Simulation summary

compound, symmetry, case, method, Si–O distance (4th to 5th nearest O atoms) [Å], Si–O stretching force constant for the 4th to 5th nearest O atoms [eV/Å²], Si–O distance (6th nearest O atom) [Å], spring constant along the line from silicon to the 6th closest oxygen atom [eV/Å²], Si–O distance (7th nearest O atom) [Å], spring constant along the line from silicon to the 7th closest oxygen atom [eV/Å²]
monoclinic HfO2, #14, "substitutional silicon impurity at the hafnium site (Si_{Hf}), defect charge of -2", HSE06, 2.73, 0.4, 2.75, 0.1, 2.79, 0.2